First-principles data

Formula & System & Theory & Remark & Result \\
\hline
Ru(0001)-p(2×2)-O (θ = 1/4, hcp sites) & C atom (bonded to 3 H and C; one of 3 alike) of intact adsorbed NEt3, 0.99 nm⁻² coverage & r2SCAN on r2SCAN+rVV10 geometries & the hole is probably overscreened in this small cell & Bader charge of C (with the core hole, counting its charge) -1.11 e; adsorbate's gain of Bader electrons with the core hole (which overstates the charge transfer) 0.35 \\
the reaction 5 TaF5(g) + 37/4 SiHCl3(g) + 37/4 H2(g) → Ta5Si3(s) + 25/4 SiF4(g) + 111/4 HCl(g) & - & rev-vdW-DF2 & this method missed its lab check, putting depositions too far uphill & electronic reaction energy 11.41 eV; reaction free energy with each gas at 1 bar (200 °C) 5.37 eV; reaction free energy with each gas at 1 bar (300 °C) 4.11 eV; reaction free energy with each gas at 1 bar (400 °C) 2.86 eV \\
Σ37 (610)[001] symmetric tilt grain boundary in fcc Ir & - & r2SCAN & not checked against measurements & work of separation 4.65 J/m² \\
first intermediate in the aqueous cleavage of the Si-O bond of Si(OH)-O at a corner of the prism Si6O9, on the edge between its two triangles, whose other corners bear H (a cluster model of SiO2) by water & 3 further explicit waters, in pure water, associative path; at this point: adduct & B3LYP-D4/C-PCM & - & Si-O distance (bond to the leaving group) 1.666 Å \\
the gas-phase reaction MnCp(CO)2(PMe3) → MnCp(CO)(PMe3) + CO & - & PBE0-D3(BJ) & this method missed its lab check & bond dissociation enthalpy at 298 K 199.8 kJ/mol; reaction entropy at 298 K and 1 bar 192 J/(mol K) \\
otherwise clean GaN(11-20) surface & reaction CH3* + H* → CH4(g) (recombinative desorption) at two bonded surface atoms (Ga-CH3 and N-H), 1.14 nm² surface cell & ωB97M-V//r2SCAN+rVV10 & r2SCAN+rVV10 missed its lab check on barriers & activation barrier 2.28 eV; reverse barrier (from the adsorbed products) 1.55 eV \\
AlN(0001) with 3/4 ML NH2 and 1/4 ML NH3 on the top-layer Al atoms & reaction Ru(chd)(CO)3 → Ru(chd)(CO)2* + CO (Ru(chd)(CO)3 = tricarbonyl(1,3-cyclohexadiene)ruthenium), 10 Pa gas pressure, 1.00 nm² cell & transition-state theory on optB88-vdW//r2SCAN+rVV10 & not checked against measurements; the polar slab has an unscreened field & Arrhenius activation energy of desorption of the gaseous product (250 °C) 0.16 eV; log10 of the rate constant of desorption of the gaseous product in s⁻¹ (250 °C) 12.6 \\
monoclinic Ga2O3 & missing O atom (VO), on O bonded to 3 Ga at 1.91 Å on average, magnetization 1 μB per cell at charge +1 and 0 μB per cell at charge 0, not the lowest-energy form at charge 0 & DD-r2SCAN & one charge is never the lowest (negative U); the host also self-traps holes; such values missed their lab check & emission width at 0 K (hole capture at charge 0) 0.54 eV \\
amorphous In-Ga-Zn oxide (In:Ga:Zn = 3:1:1) & O atom (bonded to 2 In and 2 Zn; 3.29 Å from the defect) at interstitial H (charge +1; as a hydroxyl; nearest metals Zn at 2.4 Å, Zn at 2.4 Å, In at 2.6 Å, Zn at 2.8 Å and Zn at 2.9 Å) & r2SCAN & not checked against measurements; a learned potential made the glass; without the cell's charged background, about 0.2 eV higher per unit of positive charge; with the core hole its sign may differ & initial-state O 1s binding-energy shift (relative to its element's mean in the defect-free film) 0.15 eV; initial-state O 1s binding-energy shift (relative to the same atom without the defect) 0.12 eV \\
the reaction Al(acac)Cl* → AlCl* + acac* on Al/Rh-terminated RhAl(110) & acac: acetylacetonate & RPBE//rev-vdW-DF2 & no saddle was found on the path; the top lies below the separated reactants or products & energy of the proposed path's top above the adsorbed reactant 0.53 eV \\
H2O adsorbed on bare monoclinic WO3(001) & coverage 0.92 per nm², intact & r2SCAN+rVV10 & - & net Bader charge on the adsorbate 0.06 e; vacuum level shift on adsorption -0.29 eV \\
amorphous Al2O3 surface with 7.2 OH groups per nm² & band of the antisymmetric Si-C stretch of CH3 bonded to Si (mixed with the rock of CH3 bonded to Si; 2 modes per cell) at the reacting site after the step O-H* + SiMe3(NMe2) → O-SiMe3* + HNMe2, cell area 1.1 nm² & PBEsol & not checked against measurements; one small patch, and a learned potential made the glass; the product may have lower forms; rough, from few k-points & infrared intensity (per cell, summed over both in-plane directions) 5.1 km/mol \\